DFT results

We ran r2SCAN+rVV10 with HSE06 band edges on monolayer CdCl₂ stacked on monolayer PdS₂ (remark: this method failed a lab check: barrier for holes) and found that its hole barrier from the lower sheet into the upper is 2.75 eV. When Lu/CdS(000-1) is calculated with DFT (r2SCAN), the interface energy is -4.35 J/m². When Fm-3m K2Se(110) on P3221 SiO2(10-10), fit 2 is calculated with r2SCAN+rVV10, the shortest distance across is 2.18 Å. We ran r2SCAN+rVV10 with HSE06 band edges on a BaSb₂O₆(10-11)/trigonal SiO₂(10-10) heterostructure and found that its valence offset (film less substrate) is 0.127 eV and its conduction offset (film less substrate) is -2.87 eV. When a SrZn₂As₂(0001)/rhombohedral Al₂O₃(0001) heterostructure is calculated with r2SCAN+rVV10 with HSE06 band edges, the valence offset (film less substrate) is 3.17 eV and the conduction offset (film less substrate) is -3.93 eV. We ran r2SCAN+rVV10 with HSE06 band edges on a CaZrO₃(001)/InGaP₂(100) [zincblende (110)] heterostructure and found that its valence offset (film less substrate) is -2.92 eV and its conduction offset (film less substrate) is 0.931 eV. When PtSb(10-10)/Y₃GaO₆(110), fit 2 is calculated with r2SCAN+rVV10 with HSE06 band edges (remark: this method failed a lab check: a barrier's change between two metals on one substrate), the electron barrier is 2.51 eV and the hole barrier is 2.92 eV. When Zr2IrZn [Fm-3m] is calculated with DFT (r2SCAN), the bulk modulus is 156 GPa.